Calculated properties

Calculations on ordered In0.5Ga0.5S (P6_3mc, hexagonal) with WC yield an electron band mass of 0.15 m_e.
With DFT (PBE), we obtain for the MoP2 (010) surface (Cmc2_1, orthorhombic) (22.3 Å thick) a DOS within ~0.2 eV of EF of 0.214 states/eV per atom.
Calculations on Si replacing Ga (Si(Ga)) in GaAl3PAs3 (R3m, rhombohedral) (substitution level 1/4) with DFT (PBEsol) (remark: doubtful) yield a total spin moment ms of the cell of 0.001 μB and a highest spin magnetic moment among all atomic sites of 0.000 μB.
With HSE06@PBE, we obtain for a sheet of alpha-MoO3 (Pnma) (2 layers) an IP of 9.56 eV. As measured, MoO3 (Pnma) has an ionisation energy of 9.5 eV.
Calculations on the (11-20) surface of CdZnSe2 (P3m1) (6.2 Å film) with DFT (PBEsol) yield an IP of 5.86 eV.
Calculations on the (11-20) surface of MgZnO2 (P3m1) (8.2 Å film) with HSE06+D3(BJ) yield an electron affinity of 3.18 eV.
With PBE+D3(BJ), we obtain for a sheet of SnGeSe4 (remark: doubtful: the gap is so narrow that the bands may be inverted) a harmonic average of the effective mass of holes over crystal directions of 0.317 m_e.
Calculations on β-InGaO3 with r²SCANh yield a computed direct band gap of 3.254 eV. Measurements on it find a band gap of 3.3 eV (β-Ga2O3 type, approximate).